hybrid DFT (HSE06) gives the (110) Au2Ag7Ga2 surface (No. 12) (9.3 Å thick film) an electron work function of 4.4 eV.

vdW-DF3-opt1 predicts that the (100) SrPdAuAs2 surface (No. 129) (8.9 Å thick film) has an electron work function of 4.2 eV.

hybrid DFT (HSE06) gives Na2CaBr4 (No. 12) a calculated Eg of 5.5 eV.

DFT (r2SCAN) gives the (100) BaIrRhSi2 surface (No. 119) (6.1 Å thick film) a surface energy γ of 1.4 J/m².

DFT (PBEsol) gives a slab model of the (10-11) surface of VB2 (~8 Å thick, outermost V replaced by Hf) a ⟨dNN⟩ of 1.886 Å, a distance between the outermost atomic planes of 6.495 Å and a nearest-neighbor distance between a substituted site and the rest of the film of 2.247 Å.

DFT (PBEsol) gives Au replacing Cu (Au_Cu) in PdCuF6 (No. 148) (substitution level 1/4) an energy of substitution of 2.5 eV.

DFT (r2SCAN) gives P substituting for Te (3-fold site) in Mo3Te4 (R-3) (1 in 16) an energy of substitution of 0.9 eV.

DFT (PBEsol) predicts that a neutral vacant In site (Vac_In) in InGa2P3 (No. 115) (supercell of 24 atoms) (remark: doubtful) has a net spin magnetic moment per cell of 0.246 Bohr magnetons and a maximum spin magnetic moment on a single atom of 0.075 Bohr magnetons.

DFT (PBEsol) gives Ti10ON (P-1) an electronic DOS in a window of about ±0.4 eV centered on the Fermi energy of 0.876 states/eV per atom and an energy of mixing ΔE_mix (reference states: Ti5O and Ti5N, both in space group C2/c) of -2.932 meV/atom.

DFT (r2SCAN) predicts that the (11-20) surface of SrAuAs (P63/mmc) (8.9 Å film) has a CBM depth below vacuum of 3.2 eV.

DFT (PBEsol) predicts that As replacing O (As_O) (site 1 of 2) in 9R-BaRuO3 (substitution level 1/18) has an a of 5.772 Å, a c of 22.06 Å, an average bond length at the dopant site (2 nearest neighbors) of 2.291 Å and a relative change in mean atomic volume of 6.015 %.

DFT (PBEsol) gives Zr substituting for Ti in Li2TiTeO6 (R3) (1 in 4) an energy of substitution of -0.9 eV.

hybrid DFT (HSE06) gives the (001) NiCuTe surface (No. 129) (17.3 Å thick film) an electronic DOS in a window of about ±0.2 eV centered on the Fermi energy of 0.371 states/eV per atom.

DFT (LDA) gives MoIr3Al2 (No. 123) (remark: doubtful: it includes the strain energy of another functional's geometry) a ΔEf of -0.7 eV atom⁻¹.

DFT (r2SCAN) predicts that the (100) surface of H2MnOCl2 (Pnma) (13.3 Å film) has a surface energy γ of 0.2 J/m².

rev-vdW-DF2 gives vanadium replacing W (site 2 of 3) in Ta3W3C2N4 (No. 156) (dopant: V, 8.33%) an electronic DOS in a window of about ±0.4 eV centered on the Fermi energy of 0.160 states/eV per atom.

BEEF-vdW predicts that the neutral N self-interstitial (N_i) in Zr4TiN5 (No. 87) (supercell of 30 atoms) has an electronic DOS in a window of about ±0.4 eV centered on the Fermi energy of 0.352 states/eV per atom.

DFT (r2SCAN) gives the (001) Hf6MnZn5 surface (No. 71) (13.7 Å thick film) a calculated Eg of 0.0 eV.

HSE06@PBE gives Ge2BiSb3Te8 (No. 6) a calculated Eg of 0.4 eV.

DFT (PBEsol) predicts that Au4In3SbO8 (No. 166) has a ΔEf of -1.0 eV atom⁻¹.

rev-vdW-DF2 gives Cr replacing Si (Cr_Si) (site 1 of 2) in SiSe2 (No. 14) (substitution level 1/8) an energy of substitution of 0.9 eV.

DFT (r2SCAN) predicts that La3YBi4 (No. 65) has an atomic volume of 36 Å3/atom.

DFT (PBEsol) gives the (11-20) MgSc2O surface (No. 160) (4.8 Å thick film) an electron work function of 3.2 eV.

DFT (r2SCAN) gives a neutral In vacancy in La3InSn3 (P-1) (28-atom cell) an electronic DOS in a window of about ±0.4 eV centered on the Fermi energy of 0.691 states/eV per atom.

DFT (PBEsol) gives As replacing Ir (As_Ir) in Nb3Ir (No. 223) (substitution level 1/8) an electronic DOS in a window of about ±0.4 eV centered on the Fermi energy of 0.773 states/eV per atom.

DFT (r2SCAN) gives Bi replacing vanadium (Bi_V) (site 1 of 9) in V9Te8 (No. 1) (substitution level 1/18) (remark: doubtful) an a of 7.514 Å, a cell parameter along the b axis of 7.522 Å, a c of 7.939 Å, an average bond length at the dopant site (8 nearest neighbors) of 3.058 Å and a relative change in mean atomic volume of 15.49 %.

DFT (LDA) gives a neutral Al-on-Zn antisite (site 2 of 4) in Mg3Zn8Al (Cm) (36-atom cell, from the pure elements) (remark: doubtful: it includes the strain energy of another functional's geometry) a defect formation energy of 0.3 eV.

DFT (LDA) predicts that a neutral vacant Sn site (Vac_Sn) in ZrRuFeSn (No. 216) (supercell of 32 atoms) has a calculated electronic gap between occupied and empty levels of 0.000 eV.

rMS-RPBEl gives A15 Mo3Si (No. 223) an electronic DOS in a window of about ±0.4 eV centered on the Fermi energy of 0.476 states/eV per atom.

DFT (r2SCAN) gives Ge replacing Ga (Ge_Ga) in Zn2Ga (No. 139) (substitution level 1/9) (remark: doubtful: the cells may differ in a second way, such as a distortion that only some of them made, so their differences needn't come from the stated change) an electronic DOS in a window of about ±0.4 eV centered on the Fermi energy of 0.236 states/eV per atom.

hybrid DFT (HSE06) predicts that Sb replacing Te (Sb_Te) (site 3 of 4) in Mo3VTe8 (No. 187) (substitution level 1/24) (remark: doubtful: the moment doesn't fit the electron count, so bands are partly filled on this k-mesh) has a calculated electronic gap between occupied and empty levels of 0.000 eV, a net spin magnetic moment per cell of 2.5 Bohr magnetons and a maximum spin magnetic moment on a single atom of 1.496 Bohr magnetons.

DFT (PBEsol) predicts that the (100) SnSe surface (No. 87) (11.4 Å thick film) has a calculated Eg of 1.0 eV. Measurements on bulk SnSe (Pnma) find a band gap of 0.9 eV (indirect).